Simulation summary

[r2SCAN] OsGa₃ (space group P4₂/mnm, no. 136), 6 GPa (remark: without LO-TO splitting): maximum zone-center phonon frequency (no LO-TO splitting) = 328 cm-1
[r2SCAN-L] TiCo₂Al₂ (space group I4/mmm, no. 139), 6 GPa: calculated band gap = 0.0 eV